DFT results

r2SCAN gives Ba₂AgZn₃ (Fmmm) a calculated VBM–CBM gap of 0.0 eV.

r2SCAN gives CaPdAuGe₂ (I4̄m2) a width of the photon-energy range with hyperbolic dispersion of 0.00 eV and a mean interband ε″ (800–2500 nm) of 20.

r2SCAN predicts that YZnGe (P-6m2) has an interband imaginary permittivity ε″ at 3 eV of 12 and an interband imaginary permittivity ε″ at 5 eV of 10.

r2SCAN+SOC gives Ba₂ZnSc(BO₃)₃ (P1̄) a valence-band spin splitting of 0.00 meV, an α (VB spin splitting) of 0.00 eV Å, a conduction-electron spin splitting of 0.00 meV and a conduction-band spin-splitting coefficient α of 0.00 eV Å.